Within rSCAN, PdTiTe4 (space group P-3m1) is found to have a formation enthalpy of -0.55 eV per atom.

Within DFT-PBEsol, Ga3Y6Zn2Si (space group I4mm) is found to have a lowest optical-branch frequency at the BZ center (negative for an imaginary mode) of 73.73 1/cm.

rock-salt YN (space group Fm-3m) (+1.5% biaxial strain in the (001) plane) was studied in PET-OMAD-S (machine-learned potential), where its lowest optical-branch frequency at the BZ center (negative for an imaginary mode) equals 183.2 1/cm.

RhLiNa2Cl6 (space group R3) was studied in MACE-MPA-0 (machine-learned potential), where its bulk modulus equals 18 GPa.

CuNiWTa (space group Pmmm) was studied in DFT-r2SCAN, where its calculated E_gap equals 0.00 eV.

BeHg2MgTe4 (space group P-4m2) was studied in TPSS, where its harmonic average of the effective mass of holes over crystal directions equals 0.178 m₀.

Within r²SCAN+D3(BJ), BSe (space group R-3m) (+1.6% biaxial strain parallel to (0001)) (remark: doubtful: two programs disagree under rev-vdW-DF2) is found to have a c lattice constant of 21.08 Å and a strain along the (0001) plane normal of -0.049 %.

W10MoNb (space group P-1) was studied in DFT-r2SCAN, where its N(E) within ~0.4 eV of E_F equals 0.410 states/eV per atom.

Na2CsSbS4 (space group I-42m) was studied in DFT-PBEsol, where its formation enthalpy equals -0.85 eV per atom.

Within AK13, ZnMgSi2P4 (space group I-4) is found to have a harmonic average of the effective mass of holes over crystal directions of 0.467 m₀.

PbAg4SiS6 (space group Cm) was studied in AM05, where its mixing enthalpy with respect to Cmc21 Ag2PbS3 and Cmc21 Ag2SiS3 equals 3.514 meV per atom.

Within DFT-r2SCAN, GaLiSi2O6 (space group C222) is found to have an electron band mass of 0.54 m₀.

Within DFT-HSE06, BaMgAu (space group P4/nmm) is found to have a N(E) within ~0.2 eV of E_F of 0.620 states/eV per atom, a Voigt–Reuss–Hill shear modulus of 10.18 GPa, a modulus of elasticity (Hill average) of 25.14 GPa, a stiffness matrix element C11 of 48.35 GPa, a stiffness matrix element C12 of 15.46 GPa and a stiffness matrix element C13 of 11.55 GPa.

Within HISS, CuRh2 (space group I4/mmm) (lattice parameters set to Au2Cu values) is found to have a N(E) within ~0.2 eV of E_F of 0.620 states/eV per atom and an average Fermi velocity of 5.484 10⁵ m/s.

NbInO4 (space group Cmcm) was studied in M05-2X, where its calculated smallest valence-to-conduction band gap at the same k-point equals 8.539 eV.

Within BLYP, Mg2TaCu (space group I4/mmm) is found to have an atomic volume of 18.0 Å³/atom.

Al3GaN2As2 (space group P3m1) was studied in DFT-r2SCAN, where its calculated density equals 4.186 g cm⁻³, its average nearest-neighbour interatomic distance equals 2.092 Å, its a-axis length equals 3.576 Å, its c lattice constant equals 11.77 Å and its average distance from the As site to its 4 nearest neighbors equals 2.357 Å.

Cu2Al2TeSeS2 (space group P1) was studied in DFT-PBEsol (remark: doubtful), where its ε(0) equals 10.3.

CaBa3O4 (space group Pm-3m) was studied in PET-OMAD-S (machine-learned potential) (remark: doubtful: the cell and its end members may not have kept one structure), where its mixing enthalpy with respect to Fm-3m BaO and Fm-3m CaO equals 126.9 meV per atom.

AgK2Sb (space group Cmcm) (-0.75% uniaxial deformation along [100]) was studied in DFT-HSE06, where its calculated E_gap equals 1.68 eV.

Within DFT-PBEsol, K3F2Br (space group Immm) (+4.5% uniaxial strain along [100]) is found to have an atomic volume of 25.4 Å³/atom.

AlBN2 (space group R3m) was studied in DFT-PBEsol, where its atomic volume equals 8.2 Å³/atom.

AgCu3Cl4 (space group I-42m) was studied in HSEsol, where its calculated E_gap equals 2.11 eV.

Zn2Cd2SeTe3 (space group Pmm2) was studied in PET-OMat-S (machine-learned potential) (remark: without LO-TO splitting), where its highest optical phonon frequency at Γ equals 177 1/cm.

ScYCS (space group P6_3mc) was studied in mBEEF, where its atomic volume equals 17.4 Å³/atom.

NaSbSe2 (space group R-3m) (+0.75% biaxial strain parallel to (11-20)) was studied in MS0, where its elastic strain energy equals 0.540 meV per atom and its average in-plane stress (tensile positive) equals 0.614 GPa.

CaLaIr2 (space group Fm-3m) was studied in WC, where its formation enthalpy equals -0.29 eV per atom.

Ag3AsSe4 (space group P-43m) (under biaxial strain of -2.4% in the (111) plane, other dimensions fixed) was studied in DFT-HSE06 (remark: without LO-TO splitting), where its highest optical phonon frequency at Γ equals 277 1/cm.

Within r²SCAN+D3(BJ)-ATM, HgBeS2 (space group Cm) (+0.75% biaxial strain parallel to (001)) is found to have a calculated smallest valence-to-conduction band gap at the same k-point of 1.490 eV.

Within DFT-PBEsol, K5H4Cl (space group Immm) is found to have a lowest optical-branch frequency at the BZ center (negative for an imaginary mode) of 44.03 1/cm, a mean electronic dielectric constant ε_∞ of 2.717 and a static refractive index n(0) averaged over directions of 1.648.

YRu2GeSi (space group I4mm) (+1% biaxial strain in the (001) plane) was studied in DFT-PBEsol, where its lowest optical-branch frequency at the BZ center (negative for an imaginary mode) equals 128.1 1/cm.

RuCrZrV (space group P4mm) (lattice parameters set to TaZrCrRu values) was studied in MACE-MPA-0 (machine-learned potential), where its lowest optical-branch frequency at the BZ center (negative for an imaginary mode) equals 74.31 1/cm.